DFT results

Task: estimate the r2SCAN meta-GGA result for tetragonal Rb₂UZrO₆ (P4mm, no. 99).
Answer: average volume per atom 15.2 Å³ per atom